Computed values

- Cs2HKO8S2 (space group #12), using the Cs2KHSe2O8 cell parameters: r²SCAN (remark: doubtful) m_h* (harmonic average over directions) 7.795 m0
- CsLaO6RbRu (space group #216): GGA-PBEsol heat of formation -1.82 eV atom⁻¹
- BSb2Sc4 (space group #139): r²SCAN unit-cell parameter a 4.558 angstrom, cell parameter along the c axis 14.84 angstrom, density ρ 4.678 g cm⁻³, mean distance to the closest neighbouring atom 2.492 angstrom, minimum first-shell distance around B 2.279 angstrom, longest B bond length in the first coordination shell 2.342 angstrom
- CoFe8Ni3 (space group #10): GGA-PBEsol average DOS within approximately ±0.4 eV of the Fermi level 1.033 states/eV per atom, spin polarisation near the Fermi level -52.74 %, maximum site-projected spin moment 2.705 μB
- B2Ir3U (space group #191): HSE net spin moment 0.34 μB per atom
- AgIn5Y6 (space group #65), +1.6% [001] uniaxial strain: r²SCAN longest Y bond length in the first coordination shell 3.833 angstrom
- BaAgCuPb2 (space group P4/nmm): GGA-PBEsol volume 25.8 Å^3/atom
- bismuth selenoiodide (BiSeI) (space group #11): LDA (remark: doubtful: it relaxed to a cell whose proportions differ from the given one's by over 8%) minimum optical phonon frequency ω_min at the Γ point (imaginary modes negative) 40.23 cm^-1
- Nb2Si2Ti (space group #127), ε_biax = -1.5% in the (001) plane: SCAN+rVV10 average DOS within approximately ±0.2 eV of the Fermi level 0.259 states/eV per atom
- Fe2PdPt6 (space group #12): r²SCAN heat of formation -0.23 eV atom⁻¹
- TaW4Cr4 (space group I4/mmm): N12 average DOS within approximately ±0.2 eV of the Fermi level 0.579 states/eV per atom
- C28H18N2O2 (space group #14), under 6 GPa: rVV10 minimum optical phonon frequency ω_min at the Γ point (imaginary modes negative) 25.99 cm^-1
- Pt7W (space group #139): GFN1-xTB (tight binding) bulk modulus B_0 187 GPa
- Zr2PdAuGa2 (space group P3m1), P3m1 order with 50% unlike pairs: PBEsol+DMFT maximum dynamically screened moment of a d shell in the paramagnetic state 0.017 μB, maximum short-time (τ = 0) d-shell moment 0.827 μB, effective mass enhancement 1.004
- Co5Cu3 (space group #166): GGA-PBEsol average DOS within approximately ±0.2 eV of the Fermi level 1.092 states/eV per atom, spin polarisation near the Fermi level -72.80 %, maximum site-projected spin moment 1.590 μB, E_MAE (easy axis > 0) -0.074 meV/atom, MAE per unit volume (positive for easy-axis anisotropy) -1.111 MJ/m³, orbital part of the moment on the most strongly magnetic element 0.070 μB
- C13H6S12 (space group #2): HSE06+D3(BJ) computed direct band gap 2.029 eV